{"compound": "Nb(NH2)2Cl3···NH3 precursor complex on the gas-phase protolysis pathway to Nb(NH2)3Cl2 + HCl", "system": "in the singlet electronic state", "method": "PW6B95-D3(BJ)//ωB97X-D3(BJ)", "remark": "not checked against measurements", "H − H(separated reactants) at 298 K [kJ/mol]": -90.6}
{"compound": "complex of Mo(CH3)Br3 with Al(CH3)2Br formed when MoBr4 and Al(CH3)3 exchange ligands in the gas phase", "system": "triplet electronic state", "method": "r²SCAN-D4//ωB97X-D3(BJ)", "remark": "not checked against measurements", "H − H(separated reactants) at 298 K [kJ/mol]": -117.1}
{"compound": "pre-reaction complex of the gas-phase silylation ScBr3 + SiHCl3 → Sc(SiCl3)Br2 + HBr", "system": "in the singlet electronic state", "method": "r²SCAN-D4//ωB97X-D3(BJ)", "remark": "not checked against measurements", "H − H(separated reactants) at 298 K [kJ/mol]": -57.7}
{"compound": "the reactant complex of the gas-phase reaction Si(CH3)2(N(CH3)2)2 + Si(OH)3(Si(OH)3) → Si(CH3)2(N(CH3)2)(Si(OH)3) + Si(OH)3(N(CH3)2)", "system": "singlet; second reactant: a molecular model of an oxygen vacancy, which is an Si-Si bond; surface modeled: silica", "method": "PW6B95-D3(BJ)//ωB97X-D3(BJ)", "remark": "not checked against measurements", "H − H(separated reactants) at 298 K [kJ/mol]": -42.3}
{"compound": "the reactant complex of the gas-phase protolysis Ti(CH3O)3F + CH3OH → Ti(CH3O)4 + HF", "system": "singlet", "method": "PW6B95-D3(BJ)//ωB97X-D3(BJ)", "remark": "not checked against measurements", "H − H(separated reactants) at 298 K [kJ/mol]": -36.6}
{"compound": "complex of WH4Br with AlH2Br formed when WH3Br2 and AlH3 exchange ligands in the gas phase", "system": "spin multiplicity 2", "method": "PBE0-D3(BJ)//ωB97X-D3(BJ)", "remark": "not checked against measurements; strong spin-orbit coupling is left out", "H − H(separated reactants) at 298 K [kJ/mol]": -202.7}
{"compound": "pre-reactive complex for gas-phase ligand exchange between CuI and BCl3 to form CuCl and BCl2I", "system": "in the singlet electronic state", "method": "PBE0-D3(BJ)//ωB97X-D3(BJ)", "remark": "not checked against measurements", "H − H(separated reactants) at 298 K [kJ/mol]": -67.2}
{"compound": "the product complex of the gas-phase abstraction MoI4 + SiCl3 → MoI3 + SiCl3I", "system": "quartet", "method": "PW6B95-D3(BJ)//ωB97X-D3(BJ)", "remark": "not checked against measurements", "H − H(separated reactants) at 298 K [kJ/mol]": -106.2}
{"compound": "reactant complex of the gas-phase ligand exchange MoH2(EtCp)2 + Al(CH3)3 → MoH(EtCp)2(CH3) + AlH(CH3)2", "system": "in the singlet electronic state", "method": "PW6B95-D3(BJ)//ωB97X-D3(BJ)", "remark": "not checked against measurements", "H − H(separated reactants) at 298 K [kJ/mol]": -75.3}
{"compound": "intermediate in the mechanism of Ru(SiCl3)F4 + SiCl3F formation from RuF5 + Si2Cl6 by vapor-phase silylation", "system": "S = 3/2, reacting bonds limited to Ru-F (old) and Si-F (new)", "method": "ωB97M-V//ωB97X-D3(BJ)", "remark": "not checked against measurements", "H − H(separated reactants) at 298 K [kJ/mol]": -161.4}
{"compound": "reactant-side complex (gas-phase oxidative addition, RhCl3 + Cl2 → RhCl5)", "system": "in the singlet electronic state", "method": "r²SCAN-D4//ωB97X-D3(BJ)", "remark": "not checked against measurements; a ground state's spin is unsure", "H − H(separated reactants) at 298 K [kJ/mol]": -48.7}
{"compound": "Ta(CH3)3Cl2···HI precursor complex on the gas-phase protolysis pathway to Ta(CH3)2Cl2I + CH4", "system": "in the singlet electronic state", "method": "ωB97M-V//ωB97X-D3(BJ)", "remark": "not checked against measurements", "H − H(separated reactants) at 298 K [kJ/mol]": -8.9}
{"compound": "reactant-side complex in the gas-phase protolytic ligand exchange ReCl5 + (CH3)3CNH2 → Re((CH3)3CNH)Cl4 + HCl", "system": "triplet electronic state", "method": "r²SCAN-D4//ωB97X-D3(BJ) (ωB97X-V for some structures)", "remark": "not checked against measurements; strong spin-orbit coupling is left out", "H − H(separated reactants) at 298 K [kJ/mol]": -127.5}
{"compound": "post-reactive complex in the gas-phase reaction of WH2Cl4 with H2 to give WH3Cl3 and HCl", "system": "in the singlet electronic state", "method": "PBE0-D3(BJ)//ωB97X-D3(BJ) (ωB97X-V for some structures)", "remark": "not checked against measurements", "H − H(separated reactants) at 298 K [kJ/mol]": 20.5}
{"compound": "complex of TiH2Br2 with AlH2Br formed when TiHBr3 and AlH3 exchange ligands in the gas phase", "system": "in the singlet electronic state", "method": "r²SCAN-D4//ωB97X-D3(BJ)", "remark": "not checked against measurements", "H − H(separated reactants) at 298 K [kJ/mol]": -116.6}
{"compound": "intermediate minimum on the potential energy surface for the gas-phase ligand exchange RuF5 + SiH2I2 → RuF4I + SiH2FI", "system": "quartet, with both the old and the new bonds", "method": "r²SCAN-D4//ωB97X-D3(BJ)", "remark": "not checked against measurements", "H − H(separated reactants) at 298 K [kJ/mol]": -42.1}
{"compound": "intermediate minimum on the potential energy surface for the gas-phase ligand exchange NbI5 + Al(CH3)2Cl → NbClI4 + Al(CH3)2I", "system": "singlet spin state, old bonds retained alongside the new", "method": "ωB97M-V//ωB97X-D3(BJ)", "remark": "not checked against measurements", "H − H(separated reactants) at 298 K [kJ/mol]": -80.5}
{"compound": "reactant-side complex in the gas-phase protolytic ligand exchange MoF5 + (CH3)2NNH2 → Mo(CH3N(CH3)NH)F4 + HF", "system": "spin multiplicity 2", "method": "PBE0-D3(BJ)//ωB97X-D3(BJ)", "remark": "not checked against measurements", "H − H(separated reactants) at 298 K [kJ/mol]": -140.1}
{"compound": "intermediate of the gas-phase protolysis Si(CH3)3(N(CH3)2) + HBr → SiBr(CH3)3 + HN(CH3)2", "system": "singlet spin state, no reacting bonds other than Si–N (old) and H–N (new)", "method": "PBE0-D3(BJ)//ωB97X-D3(BJ)", "remark": "not checked against measurements", "H − H(separated reactants) at 298 K [kJ/mol]": -73.5}
{"compound": "RhF6···PH3 precursor complex on the gas-phase protolysis pathway to Rh(PH2)F5 + HF", "system": "multiplicity = 4", "method": "ωB97M-V//ωB97X-D3(BJ)", "remark": "not checked against measurements", "H − H(separated reactants) at 298 K [kJ/mol]": -167.7}
{"compound": "reactant complex of the gas-phase abstraction Cu(Me-amd) + NH2 → Cu(CH3NC(CH2)NCH3) + NH3", "system": "doublet; Me-amd: N,N'-dimethylacetamidinate", "method": "PBE0-D3(BJ)//ωB97X-D3(BJ)", "remark": "not checked against measurements", "H − H(separated reactants) at 298 K [kJ/mol]": -242.7}
{"compound": "InCl3···PH3 precursor complex on the gas-phase protolysis pathway to In(PH2)Cl2 + HCl", "system": "in the singlet electronic state", "method": "r²SCAN-D4//ωB97X-D3(BJ)", "remark": "not checked against measurements", "H − H(separated reactants) at 298 K [kJ/mol]": -69.2}
{"compound": "reactant adduct of the vapor-phase abstraction step Al(C2H5)3 + Cl → Al(C2H4)(C2H5)2 + HCl", "system": "spin multiplicity 2", "method": "ωB97M-V//ωB97X-D3(BJ)", "remark": "not checked against measurements", "H − H(separated reactants) at 298 K [kJ/mol]": -238.2}
{"compound": "complex of CoH(CO)3 with Si(CH2CHCH2)(CH3)3 formed when Co(CH2CHCH2)(CO)3 and SiH(CH3)3 exchange ligands in the gas phase", "system": "in the singlet electronic state", "method": "PBE0-D3(BJ)//ωB97X-D3(BJ)", "remark": "not checked against measurements", "H − H(separated reactants) at 298 K [kJ/mol]": -33.1}
{"compound": "reactant complex of the gas-phase ligand exchange Mo((CH3)3CN)2Cl2 + BH3 → MoH((CH3)3CN)2Cl + BH2Cl", "system": "in the singlet electronic state", "method": "PW6B95-D3(BJ)//ωB97X-D3(BJ)", "remark": "not checked against measurements", "H − H(separated reactants) at 298 K [kJ/mol]": -132.2}
{"compound": "pre-reactive complex for gas-phase ligand exchange between GaF3 and SiCl(CH3)3 to form GaClF2 and SiF(CH3)3", "system": "in the singlet electronic state", "method": "r²SCAN-D4//ωB97X-D3(BJ)", "remark": "not checked against measurements", "H − H(separated reactants) at 298 K [kJ/mol]": -86.0}
{"compound": "the product complex of the gas-phase ligand exchange Co(CH2CHCH2)(CO)3 + SiCl4 → CoCl(CO)3 + SiCl3CH2CHCH2", "system": "singlet", "method": "PBE0-D3(BJ)//ωB97X-D3(BJ) (ωB97X-V for some structures)", "remark": "not checked against measurements", "H − H(separated reactants) at 298 K [kJ/mol]": 1.7}
{"compound": "an intermediate of the gas-phase ligand exchange TaH(CH3)2Cl2 + BH3 → TaH2(CH3)Cl2 + BH2CH3", "system": "singlet, with both the old and the new bonds", "method": "PW6B95-D3(BJ)//ωB97X-D3(BJ)", "remark": "not checked against measurements", "H − H(separated reactants) at 298 K [kJ/mol]": -164.2}
{"compound": "reactant complex of the gas-phase protolysis NiCl2 + (CH3)2NNH2 → Ni(CH3N(CH3)NH)Cl + HCl", "system": "triplet electronic state", "method": "r²SCAN-D4//ωB97X-D3(BJ)", "remark": "not checked against measurements", "H − H(separated reactants) at 298 K [kJ/mol]": -135.3}
{"compound": "RhCl(CO)2···CH3SH precursor complex on the gas-phase protolysis pathway to Rh(CH3S)(CO)2 + HCl", "system": "in the singlet electronic state", "method": "r²SCAN-D4//ωB97X-D3(BJ)", "remark": "not checked against measurements", "H − H(separated reactants) at 298 K [kJ/mol]": -133.6}
{"compound": "reactant-side complex in the gas-phase protolytic ligand exchange MoBr4 + (CH3)3CNH2 → Mo((CH3)3CNH)Br3 + HBr", "system": "triplet electronic state", "method": "r²SCAN-D4//ωB97X-D3(BJ)", "remark": "not checked against measurements", "H − H(separated reactants) at 298 K [kJ/mol]": -89.2}
{"compound": "the reactant complex of the gas-phase protolysis Hf(NH2)Cl3 + NH3 → Hf(NH2)2Cl2 + HCl", "system": "singlet", "method": "PW6B95-D3(BJ)//ωB97X-D3(BJ)", "remark": "not checked against measurements", "H − H(separated reactants) at 298 K [kJ/mol]": -86.2}